According to r2SCAN, Ge2 Sb1 Ti5 (space group I4/mcm, no. 140) has an electrons per atom (filled shells, Ti 3d) of 3.0, a band centre from the Fermi level (filled shells, Ti 3d) of -1.33 eV, an electrons per atom (filled shells, Ge 4s) of 1.4, a band centre from the Fermi level (filled shells, Ge 4s) of -9.06 eV, an electrons per atom (filled shells, Ge 4p) of 3.2 and a band centre from the Fermi level (filled shells, Ge 4p) of -3.09 eV.
At the r2SCAN level, La1 P1 Pd1 (space group P-6m2, no. 187) shows a states at the Fermi level of 0.27 per eV per atom.
At the r²SCAN+rVV10 level, F1 Ir1 S1 (space group R3m, no. 160) shows a gap slope with pressure of -81.9 meV/GPa, a calculated gap slope with log volume of 3.63 eV, a calculated least direct gap slope with log volume of 0.22 eV and a hydrostatic bulk modulus of 44.3 GPa.
According to r2SCAN, Ni2In-type MnPtGa has a site moments (Mn) of 4.03 μB, a site moments (Pt) of 0.12 μB and a site moments (Ga) of -0.06 μB.
According to r²SCAN+U, In2MoSbO8 (space group Cmmm) has an electron density of states mass of 3.1 m_e, an effective density of conduction states at 300 K of 1.4e+20 per cm³, a distance to the next conduction band of its spin of 0.27 eV, a hole mass of 1.7 m_e, a hole density of states mass of 2.8 m_e and an effective density of valence states at 300 K of 1.2e+20 per cm³.
According to r2SCAN, Au1 Cu1 Ge2 Y1 (space group I-4m2, no. 119) has a field gradient Vzz (Ge) of 4.49 ×10²¹ V/m², a field gradient's asymmetry (Ge) of 0.76, a quadrupole coupling size (Ge) of 21.3 MHz and a highest NQR line (Ge) of 3.38 MHz.
According to r2SCAN, Cu1 S1 Se2 Y4 (space group P2/m, no. 10) has a reflectance (450 nm) of 24 %, a reflectance (550 nm) of 33 %, a reflectance (633 nm) of 41 % and a reflectance (650 nm) of 43 %.
According to r²SCAN+U+rVV10, F1 Fe1 I6 Na4 (space group F-43m, no. 216) has a formation energy of -1.17 eV/atom.